Simulation summary

Within r2SCAN+U, LiCuO2 in P21/c is found to have a density of 4.69 g/cm³ and an energy above competing phases of 24 meV/atom.